DFT results

RPBE + defect scattering theory run on lutetium monosilicide in Cmcm, orthorhombic, chlorine displaced off-center from the lutetium lattice site (remark: not checked against measurements; another form may be the real one) finished: residual resistivity in the dilute limit (averaged over directions) = 69.1 μΩ cm per at.%
RPBE + defect scattering theory run on titanium disilicide in Fddd, orthorhombic, one extra P atom, having taken the site of one Si, which it pushed off, with a the shortest axis and c the longest (remark: not checked against measurements; a host atom left its site as it relaxed; probably only metastable against splitting into two defects) finished: residual resistivity in the dilute limit (averaged over directions) = 11.0 μΩ cm per at.%
PBEsol + defect scattering theory run on purple gold in Fm3̄m, cubic, Nᵢ–V_Al complex (remark: not checked against measurements; spin-orbit coupling would change it; only metastable, as the same atoms are lower as a pair) finished: residual resistivity in the dilute limit = 22.1 μΩ cm per at.%
r2SCAN + defect scattering theory run on CoSi2 in Fm-3m, added Pd atom, having taken the site of one Co, which it pushed off (remark: not checked against measurements; less reliable, as a host atom has left its site) finished: residual resistivity in the dilute limit = 11.3 μΩ cm per at.%
PBEsol + defect scattering theory run on copper dialuminide in I4/mcm, tetragonal, Nᵢ–V_Al complex (remark: not checked against measurements) finished: residual resistivity in the dilute limit (averaged over directions) = 14.9 μΩ cm per at.%
PBEsol + defect scattering theory run on hafnium disilicide in Cmcm, orthorhombic, Nᵢ–V_Si complex, vacancy on the 4c Si site whose nearest neighbor is Si at 2.58 Å, in a hole beside the vacant site (remark: not checked against measurements) finished: residual resistivity in the dilute limit (averaged over directions) = 69.6 μΩ cm per at.%
LAK + defect scattering theory run on nickel monosilicide in Pnma, orthorhombic, Oᵢ center, having pushed one Ni off its site (remark: not checked against measurements; less reliable, as a host atom has left its site; another form may be the real one; another form has nearly the same energy) finished: residual resistivity in the dilute limit (averaged over directions) = 26.1 μΩ cm per at.%
r2SCAN + defect scattering theory run on Al₃Ni in Pnma, orthorhombic, Nᵢ–V_Ni complex (remark: not checked against measurements) finished: residual resistivity in the dilute limit (averaged over directions) = 43.3 μΩ cm per at.%, residual resistivity in the dilute limit (along a) = 47.0 μΩ cm per at.%, residual resistivity in the dilute limit (along b) = 34.1 μΩ cm per at.%, residual resistivity in the dilute limit (along c) = 48.7 μΩ cm per at.%
PBEsol + defect scattering theory run on Ni2Al3 in P-3m1, N at a vacancy of Ni near Ni on Al's site, replacing one 2d Al atom (remark: not checked against measurements; another form has nearly the same energy) finished: residual resistivity in the dilute limit (averaged over directions) = 38.1 μΩ cm per at.%
LAK + defect scattering theory run on PtSi in Pnma, C at a vacancy of Pt near Pt on Si's site (remark: not checked against measurements; the crystal distorts easily, so it may depend on the cell; may depend on the cell's size) finished: residual resistivity in the dilute limit (averaged over directions) = 63.6 μΩ cm per at.%
LAK + defect scattering theory run on aluminium in Fm3̄m, cubic, Hᵢ–V_Al complex finished: residual resistivity in the dilute limit = 2.30 μΩ cm per at.%
PBEsol + defect scattering theory run on ZrAl in Cmcm, orthorhombic, Cᵢ–V_Zr complex (remark: not checked against measurements; only metastable, as the same atoms are lower as a pair) finished: residual resistivity in the dilute limit (averaged over directions) = 51.8 μΩ cm per at.%